| formula | symmetry | method | result | measured |
|---|---|---|---|---|
| orthorhombic dicesium telluride | Pnma | r2SCAN+rVV10 | shear modulus μ 5 GPa; Young's modulus 12 GPa | - |
| MgTiO3 | R-3c | DFT (r2SCAN) | D_calc 3.91 g/cm³; energy above the convex hull of competing phases 127 meV atom⁻¹; cohesive energy 6.10 eV per atom | MgTiO3 (R-3): density = 3.91 g/cm³ (single crystal, synthetic crystals, specific gravity) |